| crystal | case | method | remark | log10 k_des(200 °C) in s⁻¹ | log10 k_des(300 °C) in s⁻¹ | log10 k_des(400 °C) in s⁻¹ |
|---|---|---|---|---|---|---|
| Si2H6 surface species on an MoSi2(112) slab (tetragonal, Si-terminated) | - | detailed balance with unit sticking on rev-vdW-DF2 | this method missed its lab check on binding energies | 11.5 | 12.0 | 12.3 |
| adsorbed cyclo-CH2CH2CH2CHCH on the (10-11) surface of ruthenium | - | detailed balance with unit sticking on RPBE//rev-vdW-DF2 | the same calculation in rev-vdW-DF2 missed its lab check on binding energies | 12.3 | 13.3 | 13.9 |
| single adsorbed Cl atom on Si-terminated IrSi(011), cell axes ordered b < a < c | - | detailed balance with unit sticking on optB88-vdW//rev-vdW-DF2 | the same calculation in rev-vdW-DF2 missed its lab check on binding energies | -23.8 | -17.2 | -12.6 |
| HEtCp molecule adsorbed on the (111) surface of rhodium | EtCpH: 1-ethylcyclopentadiene | detailed balance with unit sticking on optB88-vdW//rev-vdW-DF2 | the same calculation in rev-vdW-DF2 missed its lab check on binding energies | -6.2 | -1.8 | 1.2 |